First-principles data

single Cr adatom on TiN(111) with 1 ML of O occupying the sites of the next N layer; r2SCAN+rVV10 (remark: an idealized termination); distance to the nearest O atom (at the easiest hop's saddle): 2.01 Å; height above the clean surface's outermost atom (at the easiest hop's saddle): 1.48 Å; Bader charge (at the easiest hop's saddle): 1.11 e; magnitude of its Hirshfeld spin moment (at the easiest hop's saddle): 4.32 μB
isolated rhodium atom adsorbed on pristine monoclinic HfO2(-111); r2SCAN+rVV10; distance to the nearest O atom (at the easiest hop's saddle): 2.11 Å; height above the clean surface's outermost atom (at the easiest hop's saddle): 0.79 Å; Bader charge (at the easiest hop's saddle): 0.13 e; magnitude of its Hirshfeld spin moment (at the easiest hop's saddle): 0.96 μB
one Ru adatom on 0.25 ML O/Ir(111); r2SCAN+rVV10 (remark: a lower site may have been missed; the added element's arrangement is assumed); distance to the nearest O atom (at the easiest hop's saddle): 1.78 Å; height above the clean surface's outermost atom (at the easiest hop's saddle): 0.76 Å; Bader charge (at the easiest hop's saddle): 1.11 e; magnitude of its Hirshfeld spin moment (at the easiest hop's saddle): 0.00 μB
single Sb adatom on clean α-Al2O3(0001); r2SCAN+rVV10; distance to the nearest O atom (at the easiest hop's saddle): 2.51 Å; height above the clean surface's outermost atom (at the easiest hop's saddle): 2.05 Å; Bader charge (at the easiest hop's saddle): -0.02 e; magnitude of its Hirshfeld spin moment (at the easiest hop's saddle): 0.81 μB
single Ti adatom on clean MgO(100); r2SCAN+rVV10; distance to the nearest O atom (at the easiest hop's saddle): 2.31 Å; height above the clean surface's outermost atom (at the easiest hop's saddle): 2.00 Å; Bader charge (at the easiest hop's saddle): 0.11 e; magnitude of its Hirshfeld spin moment (at the easiest hop's saddle): 1.82 μB